| compound | symmetry | functional | vibrational free energy (50 K) [meV/atom] | vibrational free energy (100 K) [meV/atom] | vibrational free energy (200 K) [meV/atom] | vibrational free energy (298 K) [meV/atom] | vibrational free energy (600 K) [meV/atom] | vibrational free energy (1000 K) [meV/atom] |
|---|---|---|---|---|---|---|---|---|
| monoclinic As2Cl6O2 | #14 | r2SCAN+rVV10 | 47 | 42 | 24 | -4 | -128 | -350 |
| triclinic BaLa2O8Te | #2 | r2SCAN meta-GGA | 58 | 55 | 42 | 20 | -82 | -275 |
| Pr3Si2O7Cl3 | P21 | r2SCAN meta-GGA | 67 | 65 | 54 | 34 | -61 | -242 |
| trigonal Cu3S3Y | #162 | r2SCAN meta-GGA | 32 | 28 | 9 | -21 | -156 | -394 |
| monoclinic niobium(V) oxytriiodide | #5 | r2SCAN+rVV10 | 31 | 24 | -2 | -39 | -193 | -455 |
| Ba2Cu2ZrSe5 | C2/m | r2SCAN+rVV10 | 22 | 16 | -9 | -46 | -202 | -470 |
| trigonal Bi2In2Te5 | #164 | r2SCAN+rVV10 | 13 | 3 | -33 | -80 | -270 | -583 |
| monoclinic CrGa2InS6 | #15 | r2SCAN meta-GGA | 41 | 38 | 23 | -2 | -119 | -333 |
| trigonal BiInMnO6 | #163 | r2SCAN+U | 68 | 67 | 59 | 43 | -40 | -205 |
| tetragonal potassium bromoplatinite | #123 | r2SCAN+rVV10 | 19 | 11 | -18 | -59 | -229 | -515 |
| monoclinic C14H10Li2O6 | #14 | r2SCAN+rVV10 | 190 | 189 | 184 | 176 | 130 | 29 |
| TiCuGe | Pnma | r2SCAN meta-GGA | 35 | 33 | 17 | -9 | -131 | -352 |
| trigonal Bi2EuMg2 | #164 | r2SCAN+rVV10 | 22 | 15 | -12 | -51 | -213 | -487 |
| rhombohedral silver thioaluminate | #166 | r2SCAN meta-GGA | 42 | 38 | 21 | -5 | -127 | -346 |
| rhombohedral Ba3IrO6Y | #167 | r2SCAN meta-GGA | 49 | 47 | 34 | 11 | -96 | -296 |
| monoclinic AgCO3 | #15 | r2SCAN meta-GGA | 95 | 93 | 82 | 64 | -22 | -185 |
| spinel CdIn2O4 | Fd-3m | r2SCAN meta-GGA | 57 | 55 | 44 | 25 | -72 | -256 |
| monoclinic Ca2MnO6Sb | #11 | r2SCAN+U | 64 | 63 | 55 | 39 | -46 | -215 |
| TbVO4 | I41/amd | r2SCAN meta-GGA | 71 | 70 | 60 | 43 | -45 | -215 |
| rhombohedral gallium monosulfide | #166 | r2SCAN+rVV10 | 41 | 38 | 23 | -2 | -119 | -334 |
| monoclinic Mg5MnSe6 | #12 | r2SCAN meta-GGA | 29 | 26 | 7 | -23 | -159 | -398 |
| monoclinic As4Ca3Sr2 | #14 | r2SCAN+rVV10 | 25 | 21 | -1 | -35 | -181 | -434 |
| rhombohedral hexaboron monoxide | #166 | r2SCAN meta-GGA | 139 | 139 | 138 | 135 | 103 | 16 |
| SnIrS | P21/c | r2SCAN meta-GGA | 35 | 32 | 15 | -12 | -137 | -362 |